Compound  Case  Functional  Shortest Ag-Cu distance [Å]  Bader charge of the Ag solute [e]  Expansion normal to the boundary, relative to the clean one [Å]
Ag solute at the Cu Σ5(310)[001] STGB (fcc)  sitting substitutionally on Cu positions, solute excess counted as 2.47 solute atoms per nm²  DFT (r2SCAN)  2.66  -0.02  0.07